Within r2SCAN, V_O–2H complex near the interface of a-HfO2 on a-In3GaZn2O8 (within non-crystalline In3GaZn2O8, 0.5 Å from interface no. 2) (remark: one site in one model; the defect moves or rebonds away from this site; a lower structure may be missing; the passivant doesn't stay bonded at the defect; its depth differs with its charge; not checked against measurements) is found to have a H binding energy, positive when bound, referenced to 2 separate H_i 6.3 Å into a-In3GaZn2O8, EF at the VBM of a-In3GaZn2O8 of -1.10 eV, an EB (bound if positive) relative to 2 separate interstitial H atoms at 6.3 Å in a-In3GaZn2O8, for EF = E_midgap(a-In3GaZn2O8) of -1.10 eV and a BE (positive if bound) vs. 2 separate interstitial H 6.3 Å into a-In3GaZn2O8, EF set at the a-In3GaZn2O8 CBM of -1.10 eV.
the gas-phase dissociation Si(O)MeCl⁺ → SiOCl⁺ + CH3 was studied in ωB97M-V//ωB97X-D3(BJ) (remark: not checked against measurements), where its fragmentation energy at 0 K equals 2.93 eV.
Within r²SCAN+SOC + Boltzmann transport with a constant mean free path, LaNi2Ge2 [I4/mmm] (r2SCAN structure) (remark: not checked against measurements) is found to have a Δρ⊥/ρ0 (orbital, averaged over three axes, Bλ = 100 T·nm) of 0.84 %, a Δρ⊥/ρ0 (orbital, averaged over three axes, Bλ = 1000 T·nm) of 20 %, an orbital Δρ∥/ρ0 averaged over three axes at Bℓ = 100 T·nm of 0.28 % and an orbital Δρ∥/ρ0 averaged over three axes at Bℓ = 1000 T·nm of 7.0 %.
Within DD-r²SCAN, Pt on Si's site in α-quartz SiO2 [P3221] (in its lowest form at each charge) (remark: the supercell may bias an open shell's anisotropy; not checked against measurements) is found to have a dE_f/dε for biaxial strain in the (001) plane, tension positive, q = 0 of -71 meV/%, a strain sensitivity of the defect formation energy under [100] uniaxial tensile stress, signed minimum over orientations (q = 0) of -44 meV/% and a dE_f/dε for uniaxial stress ∥ [100] (ε > 0 in tension, q = 0, max. over orientations) of -5 meV/%.
Within r²SCAN + Boltzmann transport with a constant mean free path, LaRu3Si2 [No. 191] (r2SCAN-relaxed structure) (remark: this method missed its lab check; the mean Hall coefficient's sign depends on the scattering that is assumed; so anisotropic that a polycrystal's value can lie far from the mean) is found to have an ordinary low-field Hall coefficient RH for B ∥ a at 295 K (negative for electrons) of 1.85 ×10⁻¹⁰ m³/C, an ordinary part of the weak-field Hall coefficient at 295 K for H//c (RH < 0 if electron-like) of -16.9 ×10⁻¹⁰ m³/C and an ordinary RH at 295 K (low-field limit, directional average, negative if electron-like) of -4.41 ×10⁻¹⁰ m³/C.
Within HISS, a palladium-for-aluminum substitution (Pd_{Al}) in α-alumina (spin-polarized, total moment 1 μB at charge state 0 and 2 μB at charge state -1) (remark: such barriers missed their lab check, and real ones can be far lower) is found to have a classical barrier to electron trapping by the defect in charge state 0, from configuration-coordinate curves of 2.15 eV, a Marcus-theory energy barrier to electron capture, initial charge 0 of 2.44 eV and a non-radiative hole-capture barrier by Marcus theory, starting from charge state -1 of 0.92 eV.
the gas-phase reaction Si(CH3)2(N(CH3)2)2 + SiH(OSiH3)3 → SiH(CH3)2(N(CH3)2) + Si(OSiH3)3(N(CH3)2) (second reactant: a molecular model of a hydride; surface modeled: silica) was studied in ωB97M-V//ωB97X-D3(BJ), where its transmission coefficient κ (Eckart tunneling, highest TS, 100 °C) equals 1, its transmission coefficient κ (Eckart tunneling, highest TS, 200 °C) equals 1, its transmission coefficient κ (Eckart tunneling, highest TS, 300 °C) equals 1 and its transmission coefficient κ (Eckart tunneling, highest TS, 400 °C) equals 1.
Within rev-vdW-DF2, AlH2Cl adsorbed on NiAl(110) exposing both Al and Ni atoms (remark: this method missed its lab check on binding energies) is found to have a harmonic-oscillator adsorption free energy at 10 Pa, 200 °C of -0.69 eV, a harmonic-oscillator adsorption free energy at 10 Pa, 300 °C of -0.44 eV and a harmonic-oscillator adsorption free energy at 10 Pa, 400 °C of -0.19 eV.
A carbon-for-oxygen substitution (C_{O}) in MgO (magnesium oxide) (charge +3, spin 1/2, about Cs symmetry, nucleus: Mg with 6 O at 1.99 to 2.15 Å and 1 C at 2.40 Å, 2.4 Å from the atom with the most spin) was studied in PBEsol on HSE06 geometries (remark: this charge is never the stable one), where its ²⁵Mg nuclear quadrupole coupling constant equals 1.79 MHz and its Voronoi atomic spin population ρ equals 0.004 electrons.
MoO2Br2 adsorbed on a full inhibitor layer of acetylacetone (enol) (bound by Hacac → C5H7O2* + ½ H2; 3.3 per nm²), less one molecule per cell, on bare Mo(110) (1.54 nm² cell, gas at 10 Pa) was studied in transition-state theory on optB88-vdW//r²SCAN+rVV10 (remark: not checked against measurements; with estimated vibrations), where its log10 of the fractional coverage of physisorbed or chemisorbed intact molecules in equilibrium with the gas at 400 °C, not counting reactions equals 0.0.
Within ωB97M-V/C-PCM//B3LYP-D4, the aqueous scission of the tin–oxygen bond in Sn(OH)2F-OSn(OH)3 (a molecular model for SnO2) by HF in the presence of H3O⁺ (pathway with the new ligand coordinating to the metal first, 3 additional explicit waters, preformed etchant complex at 1 mol/L) (remark: this method missed its lab check; the vibrations don't confirm a saddle; includes the metal's uptake of water; the metal may hold too few waters; forms with a further bridge, which can be much lower, were left out) is found to have a Gibbs free energy of the first transition state (Sn-F bond formation and 2 H transfers) relative to the separated reactants at 25 °C of -94.5 kJ mol⁻¹.
The reaction [C5H7O2]* + Ru(EtCp)(dmpd) → dmpd* + [C5H7O2]Ru(EtCp)* (Ru(EtCp)(dmpd) = (2,4-dimethylpentadienyl)(ethylcyclopentadienyl)ruthenium) at a full inhibitor layer of acetylacetone (enol) (bound by Hacac → C5H7O2* + ½ H2; 3.4 per nm²) on pristine TiN(100) (supercell area of 1.78 nm²) was studied in optB88-vdW//r²SCAN+rVV10 (remark: not checked against measurements; from a constrained structure, not a true saddle), where its transition-state energy referenced to the reactants at infinite separation equals 5.79 eV.
An F atom (bonded to 3 W of the surface) of reacted MoF6 (split into F4Mo (on W) and 2 × F (on W)) on pristine tungsten (110) substrate (adsorbed at an areal density of 0.88/nm²) was studied in PBEsol ΔSCF on r²SCAN+rVV10 geometries (remark: its lab check passed, but had no case like this; other products may be lower), where its binding energy Eb of the fluorine 1s level with respect to the Fermi energy after calibration to one experimental line equals 684.93 eV.
Within transition-state theory on rev-vdW-DF2//r²SCAN+rVV10, the reaction O-H* + Ru(acac)3 → O-Ru(acac)2* + Hacac (Ru(acac)3 = tris(acetylacetonato)ruthenium) on a-Ta2O5 (4.7 OH/nm²) (surface cell area 1.27 nm², p = 10 Pa) (remark: this method missed its lab check on sticking probabilities; crowded by its periodic images; one patch of a glass that a learned potential made; the slab has a lower form) is found to have a log10 of the net turnover frequency in s⁻¹ at 150 °C, neglecting competing reactions of -5.8, a log10 of the net turnover frequency in s⁻¹ at 250 °C, neglecting competing reactions of -4.5, a log10 of the net turnover frequency in s⁻¹ at 350 °C, neglecting competing reactions of -4.4 and a log10 of the net turnover frequency in s⁻¹ at 450 °C, neglecting competing reactions of -4.4.
Sn on Al's site at the 1/2⟨110⟩ 60° dislocation in Al [Fm-3m] (Burgers vector 1/2⟨110⟩, line along ⟨110⟩, glide plane (111), one defect per 8.5 Å of line) was studied in r²SCAN on PBEsol geometries (remark: this method missed its lab check), where its segregation energy to the dislocation, sign chosen so that positive means attraction equals 0.48 eV.
Within PBE0-D3(BJ)/SMD//B3LYP-D4, the aqueous cleavage of the Si-O bond of Si(CH3)2(CH2OC(O)(C(CH3)(=CH2)))-OCH3 by acid hydrolysis with H3O⁺ (microsolvated by 3 extra waters, 1 mol/L etchant, associative route) (remark: this method missed its lab check) is found to have a Gibbs free energy barrier at 25 °C (largest rise from the reactants or any preceding minimum) of 60.7 kJ mol⁻¹ and a log10 of the pseudo-first-order Eyring rate constant per bond in s⁻¹ at 25 °C and 1 mol/L etchant of 2.2.
the gas-phase reaction AlH2(dmap) → AlH2(CH3NCH2CH(CH3)O) + CH3 (dmap: 1-dimethylamino-2-propoxide) was studied in r²SCAN+rVV10//PBE0-D3(BJ) (remark: not checked against measurements), where its reaction enthalpy ΔrH at T = 298 K equals 282.4 kJ mol⁻¹.
Within r²SCAN+rVV10, sulfur atom replacing tungsten in a free-standing 2H-WS2 monolayer is found to have a charge state with the lowest formation energy at midgap EF of 0.00 e.
Within RPBE//r²SCAN+rVV10, the removal of one surface atom as ZnF2(g) on initially bare wurtzite ZnO(10-10), after adsorbing 8.9 HF per nm² (1.34 nm² cell) (remark: not checked against measurements; a rebuilt layer, which a real surface needn't reach; an upper bound) is found to have a lowest removal energy found among the sites, with any ligands supplied by the surface of 1.69 eV.
Within r²SCAN+rVV10, aniline adsorbed on amorphous Si3N4 with 4.3 NH2 and 4.3 NH per nm² (coverage 0.86 per nm², intact) (remark: not checked against measurements; one small patch, and a learned potential made the glass; the surface is metastable, as it has a lower form) is found to have a binding energy to the surface (negative if bound) of -0.89 eV.
Within optB88-vdW//rev-vdW-DF2, the CHCHCHCHCCHC* + O* → CCHCHCHCCHC* + OH* step on the (111) surface of Rh (remark: not checked against measurements) is found to have a reaction energy relative to isolated adsorbed species, without coadsorbate interactions of 0.15 eV.
gaseous SbH(NHMe)2 (name: hydridobis(methylamido)antimony) was studied in CCSD(T)//ωB97X-D3(BJ) (remark: not checked against measurements; the ion is at best metastable), where its adiabatic electron affinity (AEA) equals -0.24 eV and its vertical detachment energy (VDE) of the anion equals 0.86 eV.
Within PBEsol (partly with r²SCAN force constants) + T-matrix and Boltzmann transport, interstitial Mn in 4H-SiC [P63mc] (4H polytype, charge +1, no free-carrier scattering, 1e20 defects/cm³, averaged over directions) (remark: the same calculation in r2SCAN missed its lab check on dopants that give free carriers; the defect's scattering is probably a little low) is found to have a phonon thermal conductivity degradation (T = 300 K) of 50 % and an increase in inverse thermal conductivity at 300 K of 2.4 m K/kW.
Within PBEsol, a single Cu adatom on hydroxylated monoclinic HfO2(-111), with 2.3 terminal OH and 2.3 bridging OH per nm² (no reaction with the surface) (remark: the same calculation in r2SCAN+rVV10 missed its lab check) is found to have an E_bind vs. free atom (> 0 if bound) of 1.21 eV.